Cu2HgCl3I (P1, triclinic) was studied in r²SCAN, where its hole mass (harmonic mean over directions) equals 1.312 m_e and its highest zone-centre vibration of the computed cell equals 237.6 cm⁻¹.
Within r²SCAN, Na3TeO3F3 (R3) (remark: doubtful) is found to have a hole mass (harmonic mean over directions) of 5.673 m_e.
BeAu2SiTe4 (I-4, tetragonal) was studied in r²SCAN, where its hole mass (harmonic mean over directions) equals 0.147 m_e.
Within r²SCAN, GaVO4 (gallium vanadate) (I-4, tetragonal) (remark: doubtful) is found to have a hole mass (harmonic mean over directions) of 5.084 m_e.
Li2B2STe2Se (C2, monoclinic) was studied in r²SCAN, where its hole mass (harmonic mean over directions) equals 0.357 m_e.
LiClF2 (R-3m) was studied in PBEsol (remark: doubtful), where its hole mass (harmonic mean over directions) equals 1.387 m_e.
Cs2MnCl4Br2 (I4/mmm, tetragonal) was studied in r²SCAN (remark: doubtful), where its hole mass (harmonic mean over directions) equals 1.613 m_e.
Ba2SiS4 (barium thiosilicate) (P21/m, monoclinic) was studied in r²SCAN (remark: doubtful), where its hole mass (harmonic mean over directions) equals 0.792 m_e.
InGaAl2Sb4 (P-4m2, tetragonal) was studied in SCAN, where its hole mass (harmonic mean over directions) equals 0.100 m_e.
CaInVF6 (P312, trigonal) was studied in r²SCAN, where its hole mass (harmonic mean over directions) equals 3.087 m_e and its largest spin moment on one atom equals 1.649 μB.
Within r²SCAN, BaCuAgSnS3Se (P1) is found to have a hole mass (harmonic mean over directions) of 0.768 m_e and a highest zone-centre vibration of the computed cell of 356.7 cm⁻¹.
ZnIn4P4Se (R3m, rhombohedral) was studied in r²SCAN, where its hole mass (harmonic mean over directions) equals 0.213 m_e.
CsNbS3 (Amm2) was studied in optB88-vdW, where its hole mass (harmonic mean over directions) equals 0.847 m_e.
Within PBEsol, AgGaGeSe4 (I-4, tetragonal) is found to have a hole mass (harmonic mean over directions) of 0.247 m_e, a shear modulus (Hill average) of 19.85 GPa, a Young's modulus (Hill average) of 50.33 GPa, an elastic constant C11 of 51.17 GPa and an elastic constant C12 of 22.92 GPa.
Within HSE06+D3(BJ), InBiS3 (C2/m, monoclinic) (remark: doubtful) is found to have a hole mass (harmonic mean over directions) of 0.787 m_e.
KClF6 (R-3) was studied in MGGAC, where its hole mass (harmonic mean over directions) equals 4.160 m_e.
CaAlInO4 (P21/m, monoclinic) was studied in rMS-RPBEl (remark: doubtful), where its hole mass (harmonic mean over directions) equals 2.107 m_e.
MgGe2I6 (C2/m) was studied in r2SCAN+rVV10 (remark: doubtful), where its hole mass (harmonic mean over directions) equals 0.907 m_e.
Within r²SCAN, Sc2In3AlN6 (C2/m, monoclinic) is found to have a hole mass (harmonic mean over directions) of 0.480 m_e.
Cu2InBTe3Se (P1) was studied in PBEsol, where its hole mass (harmonic mean over directions) equals 0.163 m_e, its shear modulus (Hill average) equals 28.04 GPa, its Young's modulus (Hill average) equals 73.53 GPa, its highest zone-centre vibration of the computed cell equals 501.8 cm⁻¹, its energy of mixing from Cu2InBSe4 and Cu2InBTe4 in the I-4 structure equals 10.86 meV/atom and its Poisson's ratio (Hill average) equals 0.311.
Within WC, Ba2AgSb (R3m, rhombohedral) is found to have a hole mass (harmonic mean over directions) of 0.753 m_e.
Within HISS, In3PAsSb (P3m1) (remark: doubtful: the gap is so narrow that the bands may be inverted) is found to have a hole mass (harmonic mean over directions) of 0.129 m_e.
Na2AuCoO4 (Cm, monoclinic) was studied in HSE12s (remark: doubtful), where its hole mass (harmonic mean over directions) equals 3.272 m_e.
ZrSn2S6 (C2/m, monoclinic) was studied in r2SCAN+D3(BJ), where its hole mass (harmonic mean over directions) equals 0.761 m_e, its shear modulus (Hill average) equals 21.12 GPa, its Young's modulus (Hill average) equals 52.72 GPa and its Poisson's ratio (Hill average) equals 0.248.
Cu2Sc2SO3 (Cm, monoclinic) was studied in r²SCAN, where its hole mass (harmonic mean over directions) equals 0.947 m_e.
Within LDA, In4AlP5 (Imm2, orthorhombic) is found to have a hole mass (harmonic mean over directions) of 0.200 m_e.
BiMoN3 (Pmc21, orthorhombic) was studied in r²SCAN, where its hole mass (harmonic mean over directions) equals 0.537 m_e.
SrMg4AsP7 (P1, triclinic) was studied in PBEsol, where its hole mass (harmonic mean over directions) equals 0.568 m_e, its shear modulus (Hill average) equals 37.77 GPa, its Young's modulus (Hill average) equals 93.54 GPa, its highest zone-centre vibration of the computed cell equals 508.5 cm⁻¹, its energy of mixing from Sr5AsP7 and Mg5AsP7 in the Cm structure equals 6.568 meV/atom and its Poisson's ratio (Hill average) equals 0.238.
Zn5S2Se2Te (R3m, rhombohedral) was studied in PBEsol (remark: doubtful: the gap is so narrow that the bands may be inverted), where its hole mass (harmonic mean over directions) equals 0.248 m_e.
KZrNO5 (C2/c, monoclinic) was studied in r2SCAN+D3(BJ)-ATM (remark: doubtful), where its hole mass (harmonic mean over directions) equals 2.285 m_e.
RbK2Cu3P2 (R-3m, rhombohedral) was studied in r2SCAN+D4, where its hole mass (harmonic mean over directions) equals 0.783 m_e and its highest zone-centre vibration of the computed cell equals 372.4 cm⁻¹.
NaAgS (Cmme) was studied in PBEsol, where its hole mass (harmonic mean over directions) equals 0.811 m_e, its shear modulus (Hill average) equals 6.93 GPa, its Young's modulus (Hill average) equals 19.33 GPa, its Poisson's ratio (Hill average) equals 0.394 and its longitudinal speed of sound in a polycrystal equals 3.217 km/s.